PBEsol+DMFT gives the (100) surface plane of B19 AuTi (13.8 Å thick film) a largest lasting moment of a d shell in the paramagnet of 0.757 μB, a largest instantaneous moment of a d shell of 1.804 μB and a mass enhancement of the quasiparticles of 1.605.

PET-OMat-S (machine-learned potential) gives Al4Ga4ON7 (Cm) (near configuration) an interaction energy of the pair (negative for attraction) of 1.868 eV.

MACE-MPA-0 (machine-learned potential) predicts that the (110) surface plane of CoMnCrSi (F-43m) (7.9 Å thick film) has a surface energy of 2.06 J/m².

DFT (PBEsol) predicts that FeCaBaN2 (C2/m) (remark: not the ground state; without LO-TO splitting) has a highest zone-center phonon of 678 cm⁻¹.

HSE06 hybrid DFT predicts that a platinum-for-aluminum substitution in A15 AlNb3 (with 12.5% platinum) has a density of states within about 0.4 eV of the Fermi level of 0.886 states/eV per atom.

HSE06 hybrid DFT predicts that the (001) surface plane of VNb2C2 (C2/m) (11.0 Å thick film) has a density of states within about 0.2 eV of the Fermi level of 0.425 states/eV per atom.

r2SCAN meta-GGA gives the (110) surface plane of ZnCrZr2 (P4/mmm) (9.2 Å thick film) a magnetic moment of 0.45 μB per atom.

HSE06 hybrid DFT gives the neutral chlorine vacancy (4-fold site) in KGeCl3 (P-1) (simulation box of 30 atoms) a mean outward shift of the defect site's first shell of neighbours of 0.747 Å and a largest shift of a host atom of 0.758 Å.

r2SCAN meta-GGA predicts that Ti2WB2 (P4/mbm) has a formation energy of -0.69 eV per atom.

HISS gives a neutral S vacancy (next to 1 Ge and 2 Sb) in Ge2SbS3 (P-1) (36-atom cell) a density of states within about 0.4 eV of the Fermi level of 0.147 states/eV per atom.

HSE06 hybrid DFT predicts that the (100) surface plane of Zn2MnN3 (Cmc2_1) (14.1 Å thick film) (remark: not the ground state) has a magnetic moment of 0.33 μB per atom.

MACE-MPA-0+D3(BJ) (machine-learned potential) gives a neutral zinc antisite on the sulfur site (site 1 of 3) in ordered ZnS0.5Se0.5 (Pmm2) (24-atom supercell, elemental reference states) a formation energy of 4.16 eV.

HSE06 hybrid DFT gives a palladium-for-magnesium substitution in MgC2 (P4_2/mnm) (1 out of 16) a lattice constant a of 3.928 Å, a lattice constant c of 4.898 Å and a change in volume per atom of -0.997 %.

OFR2 predicts that Mg3ZnAl (C2/m) has a calculated band gap of 0.00 eV.

HSE06+D3 predicts that ordered MoS1.5Te0.25Se0.25 (P1) has a calculated band gap of 1.44 eV.

HISS+SOC gives the (110) surface plane of ordered Ga0.5Al0.5Sb (I-42d) (13.0 Å thick film) an electron affinity of 3.90 eV.

r2SCAN meta-GGA predicts that the (110) surface of SrHfPd2 (P4/mmm) (9.6 Å film) has a mean distance to the nearest neighbour of 2.805 Å, a distance between the film's outermost nuclei of 8.376 Å and a shortest distance between two atoms of 2.635 Å.

r2SCAN meta-GGA gives a phosphorus-for-silicon substitution in ordered Si0.5Ge0.5 (P4_122) (1 out of 32) (remark: doubtful) a substitution energy of 0.42 eV.

r2SCAN meta-GGA predicts that an antimony-for-sulfur substitution (site 3 of 3) in ordered MgPbS1.5Se0.5 (Pm) (1 out of 12) has a lattice constant a of 6.941 Å, a lattice constant b of 3.998 Å, a lattice constant c of 7.082 Å, a mean distance from the doped site to its 3 nearest neighbours of 2.835 Å and a change in volume per atom of 1.917 %.

r2SCAN meta-GGA predicts that TaTiN (P4/nmm) has a lattice constant a of 2.956 Å, a lattice constant c of 8.727 Å, a density of 10.58 g/cm³, a mean distance to the nearest neighbour of 2.104 Å and a mean distance from Ta to its nearest neighbour of 2.127 Å.

vdW-DF gives Hf4TeSe3H4I4 (R3m) (remark: doubtful: it includes the strain energy of another functional's geometry) an energy of mixing from HfTeHI and HfSeHI in the R3m structure of 1.010 meV/atom.

HSE06 hybrid DFT gives Mo2TaC2 (C2/m) a volume of 11.8 Å³ per atom.

r²SCAN+rVV10 predicts that Ti2ZnMnO6 (R3) has a largest spin moment on one atom of 4.219 μB.

DFT (PBEsol) predicts that Na3AgAl2B2S8 (C2) has a hole mass (harmonic mean over directions) of 1.145 m_e and a median energy of the optical transitions of 6.216 eV.

BEEF-vdW predicts that a neutral W-on-Fe antisite in V2WFe (Fm-3m) (32-atom cell, from the pure elements) has a formation energy of 0.12 eV.

DFT (PBEsol) gives a (10-10)-cut slab of Ga4MgSr (slab thickness of about 12 Å, indexed in the ordered cell, Ga atoms nearest the surface replaced with Al) a work function of 4.14 eV.

r2SCAN meta-GGA gives ordered Nb3Mo0.75W0.25 (I4/mmm) a density of states within about 0.4 eV of the Fermi level of 1.091 states/eV per atom and an energy of mixing from Nb3Mo and Nb3W in the P4/mmm structure of -0.504 meV/atom.

vdW-DF predicts that a (100) film of CaIr2GaSi (about 8 Å thick (on the ordered crystal's own axes), with La for the outermost Ca) (remark: doubtful) has a density of states within about 0.2 eV of the Fermi level of 0.404 states/eV per atom.

HSEsol gives a (100) film of VTaC2 (about 13 Å thick) a calculated band gap of 0.00 eV.

r2SCAN meta-GGA predicts that Co substituting for Ge in stannite Cu2ZnGeSe4 (I-42m) (1 in 4) (remark: doubtful: the moment doesn't fit the electron count, so bands are partly filled on this k-mesh) has a net spin moment of the cell of 2.214 μB and a largest spin moment on one atom of 2.204 μB.

r²SCAN+D4 predicts that a neutral H interstitial in InGa3P3As (Amm2) (32-atom cell, from the pure elements) has a formation energy of 1.98 eV.

DFT (PBEsol) predicts that A15 V3As has a density of states within about 0.4 eV of the Fermi level of 0.801 states/eV per atom.